Calculated properties

formula, space group, case, functional, remark, result
InBiNF, P3m1, -, PBEsol+D3(BJ), -, DOS within ~0.2 eV of EF 0.176 states/eV per atom; average Fermi velocity 10.51 10⁵ m/s
Sb2GaP3, Imm2, on the lattice of In2GaP3, PBE+D3(BJ), -, DOS within ~0.2 eV of EF 0.526 states/eV per atom
TaMnB₂, Amm2, -0.75% biaxial strain in the (010) plane, vdW-DF-C09, -, DOS within ~0.2 eV of EF 0.555 states/eV per atom; average Fermi velocity 3.116 10⁵ m/s; electron spin polarization in an energy window around EF 33.75 %; highest spin moment of any atom 1.534 Bohr magnetons
ordered Cd₀.₅Hg₀.₅S₀.₅Te₀.₅, P4/mmm, at 4.5 GPa, PBEsol, -, DOS within ~0.2 eV of EF 0.294 states/eV per atom; average Fermi velocity 7.624 10⁵ m/s
CoB (cobalt monoboride), Pnma, -2.4% uniaxial strain along [010], rSCAN, doubtful, DOS within ~0.2 eV of EF 0.253 states/eV per atom
RuPdGeSi, P4mm, -, revTPSS, -, DOS within ~0.2 eV of EF 0.361 states/eV per atom; average Fermi velocity 4.331 10⁵ m/s
Ta4VC5, R-3m, -1% biaxial strain in the (0001) plane, optB88-vdW, -, DOS within ~0.2 eV of EF 0.390 states/eV per atom
HfRuWN₃, I4mm, -, revPBE, -, DOS within ~0.2 eV of EF 0.490 states/eV per atom
PdNiSi, F4̄3m, -, WC, -, DOS within ~0.2 eV of EF 0.606 states/eV per atom; average Fermi velocity 6.702 10⁵ m/s
TiNbCo₄Al₂, P4̄m2, -1% biaxial strain in the (001) plane, PBEsol, "doubtful: the average over energy may be far from the value at the Fermi level itself, and can even change the other way", DOS within ~0.2 eV of EF 0.885 states/eV per atom
CuSn3O4, P4mm, +3% biaxial strain in the (001) plane, r²SCAN, -, DOS within ~0.2 eV of EF 0.220 states/eV per atom
WZrS2Te2, P-6m2, on the lattice of WReS2Te2, LDA, -, DOS within ~0.2 eV of EF 0.671 states/eV per atom
AgIn₂, P3̄m1, -, PBE, -, DOS within ~0.2 eV of EF 0.339 states/eV per atom; average Fermi velocity 10.49 10⁵ m/s
GeSi4C, P3m1, -2% biaxial strain in the (0001) plane, LDA, -, DOS within ~0.2 eV of EF 0.163 states/eV per atom
TiNbGe₄, F222, -, LDA, -, DOS within ~0.2 eV of EF 0.362 states/eV per atom
HfWN₂, P6̄m2, +1.5% biaxial strain in the (0001) plane, r²SCAN, -, DOS within ~0.2 eV of EF 0.282 states/eV per atom; average Fermi velocity 2.777 10⁵ m/s; strain energy 9.615 meV atom⁻¹; mean in-plane stress σ∥ (positive = tensile) 8.916 GPa